Simulation summary

Crystal	Symmetry	Case	Method	Remark	Result	expt.
orthorhombic NiPtGeSi	Pmc2₁	-	revPBE	-	electronic DOS in a window of about ±0.2 eV centered on the Fermi energy 0.277 states/eV per atom	-
monoclinic ZnCd₅SSe₅	Cm	+1.2% uniaxial strain along [010]	Stillinger-Weber (force field)	-	average volume per atom 26.5 Å³/atom	-
cubic ZrZnK₂O₄	F-43m	at 3 GPa	DFT (PBE)	-	average volume per atom 21.4 Å³/atom	-
rhombohedral AlFeBi₂O₆	R3	-1% biaxial strain in the (0001) plane	DFT (PBEsol)	not the ground state	net magnetic moment μ 0.50 μB per atom	-
Zr4Co4Sb3As	P-43m	-	DFT (PBE)	-	reciprocal of the direction-averaged inverse hole effective mass 1.394 mₑ; G_Hill 77.96 GPa; E_VRH 196.9 GPa; second-order elastic constant C11 266.1 GPa; second-order elastic constant C12 74.26 GPa	-
fluorite MgF2	Fm-3m	-	GW (G0W0 from PBE)	-	theoretical bandgap 10.12 eV	MgF2 (P42/mnm): optical gap 11.8 eV (single crystal, approximate one-photon absorption edge)
orthorhombic Al₄Cu₃Ag₃La₂	Amm2	-	r2SCAN meta-GGA	-	electronic DOS in a window of about ±0.4 eV centered on the Fermi energy 0.421 states/eV per atom	-
trigonal Al₂NP	P3m1	-	DFT (PBE)	doubtful: the k-mesh, or the interpolation on it, may be too coarse	lowest optical-branch frequency at the BZ center (negative for an imaginary mode) 147.5 cm^-1	-
VNCl	Cmmm	at 2 GPa	DFT (PBE)	-	net magnetic moment μ 0.17 μB per atom	-
monoclinic ordered Sn₀.₁₈₇₅Si₀.₃₁₂₅Ge₀.₅	Cm	Cm order with 50% unlike pairs	revPBE	doubtful: it includes the strain energy of another functional's geometry	formation enthalpy 0.08 eV/atom	-
tetragonal CuNiCo	I4mm	-1% uniaxial strain along [110]	DFT (PBEsol)	-	net magnetic moment μ 0.73 μB per atom	-
Sm3Co2Cu2P4	P-3m1	-	DFT (PBE)	-	average volume per atom 17.6 Å³/atom	-